DFT results

Formula & Symmetry & System & Method & Remark & Result & experimental value \\
\hline
ordered Cd$_{0.25}$Mg$_{0.75}$Se$_{0.5}$S$_{0.5}$ & Cm, #8 & m/n superlattice, m = 1, n = 1 & WC & - & electron effective mass 0.19 m0 & - \\
BaSnAsI & Pmm2 & - & DFT-PBE & - & cell volume per atom 51 Å3/atom & - \\
Y$_{3}$Si$_{2}$F & P$\bar{4}$m2, #115 & - & DFT-PBE & - & cell volume per atom 24 Å3/atom & - \\
FeCoPt$_{3}$PdNi$_{2}$ & Pmm2, #25 & m/n superlattice, m = 1, n = 1 & SevenNet-0 (machine-learned potential) & - & bulk modulus B 193 GPa & - \\
CoNiGeSi & Pmn2$_{1}$, #31 & m/n superlattice, m = 2, n = 2 & PET-OMat-S (machine-learned potential) & - & Voigt–Reuss–Hill shear modulus 64.30 GPa; VRH Young's modulus 170.0 GPa & - \\
CoPt & P4/mmm, #123 & m/n superlattice, m = 3, n = 3 & DFT-PBE & - & magnetic moment per atom 1.0 μB per atom & CoPt (tetragonal, P4/mmm): saturation moment per atom 1.18 μB \\
SnS2 & - & sheet, two layers, turned 180°, S over S & PBE+D3(BJ) & - & a-axis lattice constant 3.654 angstrom; mean distance to the closest neighbouring atom 2.579 angstrom; separation of the outermost nuclei along the surface normal 9.580 angstrom; centre-to-centre interlayer spacing 6.612 angstrom & - \\
LaLuGeI$_{2}$ & - & sheet & PBEsol+D3(BJ) & doubtful & CBM depth below vacuum 4.4 eV & - \\
CrSe$_{2}$ & - & sheet, double layer, interlayer rotation 180°, Se at the Cr top site & DFT (LDA) & - & magnetic moment per atom 0.7 μB per atom & - \\
ordered W$_{0.5}$Mo$_{0.5}$Se$_{0.5}$S$_{0.5}$Te & P3m1, #156 & m/n superlattice, m = 1, n = 1 & DFT (LDA) & - & cell volume per atom 21 Å3/atom & - \\
BiSbSe2Te & - & sheet, two layers, parallel, Se over Se & rVV10 & - & valence band maximum below the vacuum level 5.6 eV & - \\
VSnSe2S2 & P2/m & 2 + 2 superlattice & DFT (LDA) & doubtful: it includes the strain energy of another functional's geometry & enthalpy of formation -0.6 eV atom⁻¹ & - \\